Compound  Symmetry  Case  Functional  Remark  Result
FeSbTe  P21/c  -  r²SCAN+rVV10  -  bulk modulus B 110 GPa
In2SiTe  I-42d  temperature: 300  r²SCAN+rVV10  -  lattice thermal conductivity along the most conductive direction at 300 K (BTE, r2SCAN) 6.45 W/m-K; average lattice thermal conductivity κL at 300 K without isotope scattering (Boltzmann transport equation, r2SCAN) 6.18 W/m-K; r2SCAN BTE 4ph share of heat-carrying phonon scattering at T = 300 K 21.0 %; phonon mean free path at which the normalized cumulative κL reaches 0.5 (BTE with r2SCAN, T = 300 K) 104.9 nm; lattice contribution to the thermal conductivity along a at 300 K (Boltzmann transport, r2SCAN functional) 6.45 W/m-K; component of the lattice thermal conductivity tensor along b at 300 K (DFT-r2SCAN, BTE) 6.45 W/m-K
GaFe4Mn  P-1  gap: HSE06, wavelength: 193, period: 100, width: 30, height: 150  an index that was given by hand  with an index that was given by hand  wire-grid polarizer extinction ratio at 193 nm 15.5 dB; TM transmittance of the wire-grid polarizer at 193 nm 27 %; n (film, λ = 193 nm) 1.31; film extinction coefficient at 193 nm 1.93
Al4CdAs4Se  R3m  -  HSE06+D3  -  calculated minimum direct band gap 2.59 eV; calculated band gap including spin-orbit coupling 2.07 eV; ρ_calc 4.32 g/cm³; energy relative to competing phases 10 meV per atom